Calculated properties

At the r²SCAN level, N on Si's site with added H near the interface of Si4O5N2 on Si(001) (7.3 Å into the Si from interface 1) (remark: one site in one model; the passivant doesn't stay bonded at the defect; not checked against measurements) shows a binding energy (positive if bound) relative to interstitial H 5.5 Å into the Si (Fermi level at the VBM of Si) of 1.47 eV, a binding energy (positive if bound) relative to interstitial H 5.5 Å into the Si (Fermi level at mid-gap of Si) of 1.85 eV and a binding energy (positive if bound) relative to interstitial H 5.5 Å into the Si (Fermi level at the CBM of Si) of 1.83 eV.